Calculated properties

- LuNiBi (P6₃mc, No. 186): r²SCAN ΔHf -0.57 eV/atom